Calculated properties

compound & space group & case & method & formation energy [eV/atom] & lab value \\
\hline
Co$_2$Mn$_{0.25}$Nb$_{0.75}$Ga & Fm-3m & substitutionally disordered alloy & DFT (r2SCAN) & -0.31 & - \\
Nb$_4$CoS$_8$ & P6$_3$/mmc & - & DFT (r2SCAN) & -1.21 & - \\
WFeTe$_2$ & P3m1 & - & r2SCAN+rVV10 & 0.08 & - \\
GaTe$_{0.364}$S$_{0.636}$ & P6$_3$/mmc & substitutionally disordered alloy & r2SCAN+rVV10 & -0.61 & - \\
InAu$_2$Ba$_5$ & I4/mcm & - & DFT (r2SCAN) & -0.57 & - \\
Co$_{0.5}$Fe$_{0.5}$Al & Pm-3m & substitutionally disordered alloy & DFT (r2SCAN) & -0.35 & - \\
VS & Cmcm & - & DFT (r2SCAN) & -1.32 & VS (phase not stated): formation enthalpy = -188 kJ/mol (298 K) \\
TiCu0.75Ir0.25Si & Pnma & random alloy & DFT (r2SCAN) & -0.69 & - \\
RbBi5Te8 & C2/m & - & r2SCAN+rVV10 & -0.37 & - \\
CuAl$_{0.875}$Ga$_{0.125}$Se$_2$ & I-42d & substitutionally disordered alloy & DFT (r2SCAN) & -0.73 & - \\
Nb5SeSb3 & I4/m & random alloy & DFT (r2SCAN) & -0.47 & - \\
Fe$_{0.5}$Zr$_{0.5}$Pt$_3$ & Pm-3m & substitutionally disordered alloy & DFT (r2SCAN) & -0.70 & - \\
Pb$_5$Sb$_2$S$_8$ & P-3m1 & - & r2SCAN+rVV10 & -0.51 & - \\
NbPS & Immm & - & DFT (r2SCAN) & -0.96 & - \\
AgAl$_{0.875}$Ga$_{0.125}$Se$_2$ & I-42d & substitutionally disordered alloy & DFT (r2SCAN) & -0.71 & - \\
YScO3 & Ibca & - & DFT (r2SCAN) & -3.83 & - \\
GaV4S8 & F-43m & - & DFT (r2SCAN) & -1.14 & - \\
CuAl$_{0.625}$In$_{0.375}$Se$_2$ & I-42d & substitutionally disordered alloy & DFT (r2SCAN) & -0.67 & - \\
Ti0.75Hf0.25 & P63/mmc & random alloy & DFT (r2SCAN) & 0.04 & - \\
PtSr$_3$Ba & I4mm & - & r2SCAN+rVV10 & -0.44 & - \\
V0.5Ti0.5N & Fm-3m & random alloy & DFT (r2SCAN) & -1.60 & - \\
Mg$_3$Te$_2$Se & Cc & - & r2SCAN+rVV10 & -1.16 & - \\
CuGaS$_{1.792}$Se$_{0.208}$ & I-42d & substitutionally disordered alloy & DFT (r2SCAN) & -0.69 & - \\
AlCd$_2$AgTe$_4$ & I-42m & - & r2SCAN+rVV10 & -0.46 & - \\